Computed values

[SCAN] 3R-niobium disulfide, two-dimensional (2D) nanosheet, 3 layers: vacuum work function = 6.22 eV
[DFT-PBE] MgO3Zn2 [#8], Ga(Zn) (site 2 of 4), 1 in 12: substitution energy = -0.13 eV
[PET-OMAD-S (machine-learned potential)] Al2Ga2InP5 [#44]: K0 = 77 GPa
[r2SCAN+D3(BJ)] HfSe3TeZr [#6], In(Zr), 1 in 4 (remark: doubtful): density of states N(E) averaged over approximately EF ± 0.4 eV = 0.169 states/eV per atom
[DFT-PBE] HfMoP [P-62m], (10-10) surface, 18.0 Å film: density of states N(E) averaged over approximately EF ± 0.2 eV = 0.497 states/eV per atom
[DFT (LDA)] IrO8Ru2V [#6]: heat of formation = -1.65 eV/atom
[DFT-r2SCAN] ordered Ga0.4In0.6As [#8], neutral V(Ga) (site 1 of 2), 40-atom cell: average displacement of first-nearest-neighbor atoms away from the defect site = -0.166 angstrom, maximum host-atom displacement = 0.502 angstrom
[PBE0] As2Ga2InP(11-20) slab [#156], 10.3 Å film: calculated Eg (direct) = 2.289 eV
[DFT-r2SCAN] S [Cmmm], (001) surface, 15.5 Å film: calculated energy band gap = 0.00 eV [measured: bulk S (Fddd): band gap = 2.6 eV (300 K)]
[PBE+D3] As2Ba2Cd [#36]: calculated Eg (direct) = 0.491 eV
[DFT-PBEsol] NASICON-type O12P3RbSn2, Pb(Sn) (site 2 of 2), 1 in 4: a = 8.387 angstrom, c-axis lattice parameter = 24.23 angstrom, avg. dopant–NN distance (6 neighbors) = 2.159 angstrom, change in cell volume per atom = 1.122 %
[DFT-PBE] InN3ScY [#107] (remark: doubtful): ε(0) = 121.5
[PET-OMat-S (machine-learned potential)] LaNiPtSi2 [#107]: lowest q = 0 optical phonon frequency ν_opt (minus sign if imaginary) = 100.6 cm-1
[PET-OMAD-S (machine-learned potential)] AsNbPTa [#44]: cell volume per atom = 16.3 Å^3/atom
[DFT-r2SCAN] Al3AsIn2P4 [#160], Ge(In) (next to 4 P), 1 in 8 (remark: doubtful: the moment doesn't fit the electron count, so bands are partly filled on this k-mesh): net spin magnetisation per cell = 0.700 Bohr magnetons, max. atomic spin moment ms = 0.104 Bohr magnetons
[DFT-PBE] NaCl-type hafnium carbide(110) slab, 9.9 Å film: vacuum work function = 3.52 eV [measured: HfC (Fm-3m): work function = 3.47 eV (298 K)]
[DFT-PBEsol] lithium aluminum disulfide (LiAlS2) [#160], (11-20) facet, 7.5 Å film: surface energy γ = 0.38 J m⁻²
[DFT-r2SCAN] TaGe2 [P6222], (0001) surface, 4.5 Å film: surface energy γ = 1.69 J m⁻²
[GFN1-xTB (tight binding)] ordered Sn0.25Ge0.625Si0.125 [#6]: cell volume per atom = 25.4 Å^3/atom
[DFT-r2SCAN] lutetium(III) selenide (Lu2Se3) [#71], (010) facet, 8.3 Å film: EA = 3.74 eV
[optB86b-vdW] Mo4S3Se3Te2 [#6], neutral V(Te) (site 2 of 2), 24-atom cell, from the pure elements (remark: doubtful: it includes the strain energy of another functional's geometry): defect formation enthalpy ΔHf = 1.54 eV
[DFT-PBEsol] CIn(0001) slab [#194], 10.0 Å film: vacuum work function = 4.31 eV
[PBE+rVV10L] manganese aluminum germanide (MnAlGe), (100)-oriented slab, about 10 Å thick, with Cr for the outermost Mn: total magnetic moment per atom = 0.75 μ_B/atom
[DFT-PBEsol] Ag2In3 [#164]: density of states N(E) averaged over approximately EF ± 0.2 eV = 0.393 states/eV per atom